First-principles data

compound  space group  case  method  remark  result
gas-phase reaction Ru(acac)3 + NH3 → Ru(NH2)(acac)2 + Hacac  -  acac: acetylacetonato  r²SCAN-D4//PBE0-D3(BJ)  not checked against measurements  enthalpy of reaction at 298 K 137.0 kJ mol⁻¹
bare (0001) face of ruthenium  -  reaction C2H5S* + H2O → EtSH + OH* at a full inhibitor layer of ethanethiol (bound by EtSH → C2H5S* + ½ H2; 6.3 per nm²), 1.57 nm² cell, gas at 10 Pa  transition-state theory on optB88-vdW//r²SCAN+rVV10  r2SCAN+rVV10 missed its lab check on layers' densities and losses; no saddle was found; the loss may only thin the layer  log10 of the net rate per site in s⁻¹ at 150 °C, for this reaction in the absence of competing ones -7.9; log10 of the net rate per site in s⁻¹ at 250 °C, for this reaction in the absence of competing ones -6.2; log10 of the net rate per site in s⁻¹ at 350 °C, for this reaction in the absence of competing ones -4.9; log10 of the net rate per site in s⁻¹ at 450 °C, for this reaction in the absence of competing ones -4.0
anatase TiO2 with 1 Ti replaced by Ce in a supercell of 16 formula units  -  stress-free, space group C2, the ideal anatase cell's axes a ≤ b, single domain at 0 K and fixed strain  DFT-LDA  the same calculation in r2SCAN+rVV10 missed its lab check  effective dielectric constant along the b axis over a ±1 MV/cm field range 71.2; P_ind along b (E = 1 MV/cm, stiffer sense) 6.10 μC cm⁻²; volumetric capacitive energy density at 1 MV cm⁻¹ along b, for the field sign giving the smaller induced polarization 2.77 J/cm³; induced polarization ΔP at E = 1 MV/cm in the more polarizable sense of b 6.33 μC cm⁻²; stored energy density at 1 MV/cm along the b axis for the softer field polarity 2.85 J/cm³
reactant-complex minimum along the gas-phase reaction coordinate for CH3CH2SH + Si(O)(OSiH3)2 → Si(OH)(OSiH3)2(SCH2CH3)  -  singlet; second reactant: a molecular model of a silanone, which is an Si=O; surface modeled: silica  PBE0-D3(BJ)//ωB97X-D3(BJ)  not checked against measurements  ΔH_298 with respect to the isolated reactants -94.1 kJ mol⁻¹
mercury  P6/mmm  r2SCAN structure  r²SCAN + SOC  the lattice has imaginary phonons at 295 K in one or more functionals  ballistic-limit conductance per cross-sectional area, current crossing the (0001) plane 0.216 ×10¹⁵ S/m²; ballistic-limit conductance per cross-sectional area, current crossing the (10-10) plane 0.271 ×10¹⁵ S/m²; ballistic-limit conductance per cross-sectional area, current crossing the (11-20) plane 0.271 ×10¹⁵ S/m²; ballistic-limit conductance per cross-sectional area, current crossing the (10-11) plane 0.237 ×10¹⁵ S/m²
reaction Si2H6* + F* → SiH3SiH2* + HF* on Si-terminated tetragonal MoSi2(112)  -  -  rev-vdW-DF2  a lower path, on which other bonds change too, may exist  breaking Si-H bond distance at the TS 1.87 angstrom; H-F bond length in the transition state (forming bond) 1.26 angstrom; magnitude of the imaginary vibrational wavenumber at the saddle point, slab kept rigid 1076 cm^-1; transition-state net Bader charge of the adsorbate -0.51 e; ZPE difference between transition state and initial state -0.10 eV
free-standing (100) slab of tetragonal (P42/nmc) ZrO2 with 8 cation layers  -  indexed on a 3.6 × 3.6 × 5.2 Å cell, with 1 × (O added as a peroxide) on each face per 37 Å² cell  one-shot HSE06 on r²SCAN+rVV10 orbitals and geometries  this method missed its lab check; it may have no barrier to the lower form; only metastable; the k-mesh can miss a band edge  ionisation energy I from bulk Ev (mean of top and bottom faces) 7.67 eV
clean Si(001)-2×1 with +1.5% in-plane biaxial strain  -  reaction Ge2H6(g) → GeH3* + GeH3* (dissociative adsorption; the two halves go to facing atoms of two dimer rows) at whichever two nearby dimer atoms give the lowest path (bare Si and bare Si), 2.44 nm² cell  HSE06-D3(BJ)//r²SCAN+rVV10  not checked against measurements  adsorption energy of the reactant before it reacts (negative values mean binding) -0.62 eV; reaction energy at the most stable site found, from separated reactants to product -2.78 eV